Calculated properties

1. Ag₂LaBa₂ (P4/mmm): r2SCAN formation energy -0.10 eV per atom
2. NbTi₂NiN₅ (P-6m2): r2SCAN formation energy -0.90 eV per atom
3. Fe₁₆Ti₃Zr₄Sc (P-43m): PBEsol formation energy -0.29 eV per atom
4. Ti2Co3RhIn2 (P-4m2): r2SCAN formation energy -0.39 eV per atom